{"compound": "orthorhombic Ni4Hf3Ge2Si2", "space_group": "Immm", "method": "r²SCAN", "volume [Å³ per atom]": 14.2}
{"compound": "orthorhombic Cu3BaO4", "space_group": "Cmmm", "method": "r²SCAN+rVV10", "calculated minimum vertical gap between the valence and conduction bands [eV]": 1.05}
{"compound": "trigonal ordered Mg0.8Cd0.2Te", "space_group": "P3m1", "system": "substitutional nitrogen impurity at the tellurium site (N_Te)", "method": "r²SCAN+rVV10, against HSE06's band edges", "remark": "with a trapped carrier that spread in a larger cell", "energy of the defect's acceptor level (E_VBM = 0) [eV]": 0.32, "trap depth of the deepest defect level, relative to the nearest band edge [eV]": 0.32}
{"compound": "tetragonal Ga3AgP2Te2", "space_group": "P-4m2", "method": "r²SCAN+rVV10", "shear modulus μ [GPa]": 28, "Young's modulus of elasticity [GPa]": 72}
{"compound": "monoclinic SnMg15Te8S8", "space_group": "C2", "method": "a fit to the RPA's screening (on r²SCAN's bands)", "inverse screening radius [Å⁻¹]": 1.14}
{"compound": "cubic ordered Mg0.25Cd0.75Te", "space_group": "P-43m", "system": "substitutional phosphorus impurity at the tellurium site (P_Te)", "method": "the study of a defect (r²SCAN+rVV10, along one configuration coordinate)", "full width at half-maximum (FWHM) of the defect-related PL band at room temperature [eV]": 0.29, "Huang-Rhys factor of the defect": 10.9}
{"compound": "Y2Mn2Co15", "space_group": "R-3m", "method": "r²SCAN", "B0 [GPa]": 155}
{"compound": "rhombohedral Sn24NiGe7Te32", "space_group": "R3m", "method": "r²SCAN+rVV10", "remark": "the magnetic order is undecided", "largest site-resolved magnetic moment [Bohr magnetons]": 1.20, "net magnetization [T]": 0.00, "magnitude of the spin polarization at the Fermi level [%]": 0.00, "energy by which FM order is favored over the best competing order [meV per magnetic atom]": -3}
{"compound": "monoclinic ordered Hf0.9375Ti0.0625O2", "space_group": "Cm", "method": "r²SCAN", "shear modulus μ [GPa]": 100, "Young's modulus of elasticity [GPa]": 263}
{"compound": "MnCo3Si4", "space_group": "R3", "method": "r²SCAN", "rms Fermi velocity [10⁵ m/s]": 1.74, "plasma frequency for light polarized along a [eV]": 0.34, "b-axis plasma frequency [eV]": 0.34, "unscreened plasma frequency along c [eV]": 0.88}
{"compound": "ZnAlSbTe", "space_group": "Pmn21", "method": "r²SCAN+rVV10", "volume [Å³ per atom]": 28.7}
{"compound": "orthorhombic Bi2Ca3O", "space_group": "Cmcm", "method": "r²SCAN+rVV10", "shear modulus μ [GPa]": 26, "Young's modulus of elasticity [GPa]": 65}
{"compound": "tetragonal Nb3Te2", "space_group": "I4/mmm", "method": "r²SCAN+D3", "volume [Å³ per atom]": 22.3}
{"compound": "Sr5Au2O8", "space_group": "I4/mmm", "method": "HSE", "calculated VBM–CBM gap [eV]": 2.97}
{"compound": "orthorhombic LuLaO3", "method": "HSE", "ε_inf": 4.06, "minimum optical phonon frequency at q = 0 [cm^-1]": 75, "wavenumber of the highest vibrational mode at the Brillouin zone center with TO–LO splitting [cm^-1]": 632}
{"compound": "chalcopyrite GaAgTe2", "system": "(211) facet", "method": "r²SCAN+rVV10", "specific surface energy [J m-2]": 0.50}